Cu2WMoO8 (P1), neutral O vacancy defect (VO) by r2SCAN → change in total supercell magnetisation on introducing a vacancy 0.94 μ_B
Sc2AlN (C2/c), neutral Al vacancy defect (VAl) by r2SCAN → change in total supercell magnetisation on introducing a vacancy 0.85 μ_B
CaY4AgSiBi (Fmmm), neutral Bi vacancy defect (VBi) by PBEsol → change in total supercell magnetisation on introducing a vacancy 0.00 μ_B
Pd5Pb3 (Pmmn), neutral Pd vacancy defect (VPd) by r2SCAN → change in total supercell magnetisation on introducing a vacancy 0.00 μ_B
LiMoO2 (Cmc21), neutral Mo vacancy by r²SCAN+U → change in total supercell magnetisation on introducing a vacancy 2 μ_B
Sr3W2O9 (C2/c), neutral O vacancy by HSE06 → change in total supercell magnetisation on introducing a vacancy 0.00 μ_B
CoNiPt2 (P4/mmm), neutral Co vacancy defect (VCo) by r2SCAN → change in total supercell magnetisation on introducing a vacancy -1.76 μ_B
Ba4PoS3 (C2/m), neutral S vacancy defect (VS) by r²SCAN+rVV10 → change in total supercell magnetisation on introducing a vacancy 1.03 μ_B
HfGeO4 (I41/a), neutral O vacancy by r2SCAN → change in total supercell magnetisation on introducing a vacancy 0.00 μ_B
LiNb7O12 (P2_1/c), neutral O vacancy defect (VO) by r2SCAN → change in total supercell magnetisation on introducing a vacancy 0.00 μ_B
KPdSn3 (I4mm), neutral Sn vacancy defect (VSn) by r2SCAN → change in total supercell magnetisation on introducing a vacancy 0.00 μ_B
LaPdPt2 (R-3m), neutral Pd vacancy defect (VPd) by PBEsol → change in total supercell magnetisation on introducing a vacancy 0.00 μ_B